First-principles data

Hg5Se5TeZn in Pmm2 by DFT (r2SCAN) => density ρ 7.481 g/cm^3, average distance from each atom to its closest neighbor 2.649 Å, length of lattice vector a 4.348 Å, b-axis length 4.369 Å, cell parameter along the c axis 18.59 Å, ⟨d_NN⟩ (Hg site, 4-fold coordination) 2.694 Å
Na2TlFeO4 in P2/m by hybrid DFT (HSE06) => largest on-site spin moment 4.215 Bohr magnetons
HfZrNb2N4 in P3m1, on the lattice of HfZrRu2N4 by rev-vdW-DF2 => average distance from each atom to its closest neighbor 2.107 Å, ⟨d_NN⟩ (Nb site, 3-fold coordination) 2.062 Å
Ag4Fr3Rb in Pmmm by hybrid DFT (HSE06) => density of states N(E) averaged over approximately E_F ± 0.2 eV 0.060 states/eV per atom
InOSc2 in R-3m by MACE-MPA-0 (machine-learned potential) (remark: without LO-TO splitting) => maximum zone-center phonon frequency (no LO-TO splitting) 318 cm⁻¹
C3Cu2S3 in P-1 by PET-OMAD-S (machine-learned potential) => lowest ω_opt(Γ) (< 0 if imaginary) 42.87 cm⁻¹
CrO2S3Sb2 in I4/mmm, AFM, alternating (101) planes by hybrid DFT (HSE06) => magnetic moment 0.00 Bohr magnetons per atom
Ca2AlGaN2 in P4mm by hybrid DFT (HSE06) (remark: doubtful: the k-mesh, or the interpolation on it, may be too coarse) => density of states N(E) averaged over approximately E_F ± 0.2 eV 0.110 states/eV per atom